GAM predicts that Ta2CrCo (Fm-3m, no. 225) has a volume of 14.6 Å³ per atom.
r2SCAN+D3(BJ) gives HfSSe (P3m1, no. 156) (P = 0.5 GPa) a lattice constant a of 3.682 Å, a lattice constant c of 17.92 Å, a density of 6.854 g/cm³, a mean distance to the nearest neighbour of 2.594 Å, a shortest distance from S to its first shell of neighbours of 2.537 Å and a longest distance from S to its first shell of neighbours of 2.551 Å.
BLYP gives hexagonal Mn3Ge (P63/mmc, no. 194) (under uniaxial strain of -2.25% in the [0001] direction) a calculated band gap of 0.00 eV. When unstrained Mn3Ge (phase not stated) is measured, the band gap is 0 eV (a metal, no gap).
SevenNet-l3i5 (machine-learned potential) gives B19 TiPd (+2.25% [001]/[100] shear strain) a lowest optical phonon at the zone centre (negative if imaginary) of 67.84 cm⁻¹.
hybrid DFT (HSE06) predicts that TaWInC (P-6m2, no. 187) has an elastic constant C33 of 305.3 GPa, an elastic constant C44 of 106.0 GPa, a Poisson's ratio (Hill average) of 0.283, a longitudinal speed of sound in a polycrystal of 4.876 km/s, a transverse speed of sound in a polycrystal of 2.683 km/s and an elastic Debye temperature of 360.6 K.
PBEsol+D3(BJ) predicts that Al3As3Si3SeS2 (P31m, no. 157) has a volume of 21.6 Å³ per atom.
Stillinger-Weber (force field) predicts that Cd4SSeTe2 (I-42m, no. 121) (remark: without LO-TO splitting) has a highest zone-center phonon frequency of 341 cm⁻¹.
DFT (r2SCAN) gives CuAgCdSiS2Te2 (C2, no. 5) a hole mass (harmonic mean over directions) of 0.517 m_e, a highest zone-centre vibration of the computed cell of 448.6 cm⁻¹ and an energy of mixing from Cu2CdSiS2Te2 and Ag2CdSiS2Te2 in the Fmm2 structure of -1.423 meV/atom.
DFT (r2SCAN) predicts that W3Ge5As (C2) (on the lattice of Ta3Ge5As) has a density of states within about 0.2 eV of the Fermi level of 0.389 states/eV per atom.
hybrid DFT (HSE06) predicts that CsNO2 (caesium nitrite) (Imm2, no. 44) has a volume of 25.9 Å³ per atom.
DFT (r2SCAN) predicts that In2SbBi (I-42d, no. 122) has a shear modulus (Hill average) of 19.58 GPa, a Young's modulus (Hill average) of 50.42 GPa, an elastic constant C11 of 56.83 GPa, an elastic constant C12 of 30.82 GPa, an elastic constant C13 of 30.96 GPa and an elastic constant C33 of 56.67 GPa.
PET-MAD-S 1.6 (machine-learned potential) predicts that LaLu3N2Se2F2 (Cm, no. 8) (-0.5% (010) biaxial strain) has a volume of 18.8 Å³ per atom.